Computed values

| Crystal | Case | Method | Remark | Energy of the heaped or upright form less the flat-lying form [eV] |
|---|---|---|---|---|
| a 3-atom Ag cluster on Co(0001) | unreacted with the surface | r²SCAN+rVV10 | this method missed its lab check | 1.25 |
| Ta6/W(110) | without surface reaction | r²SCAN+rVV10 | this method missed its lab check | 1.34 |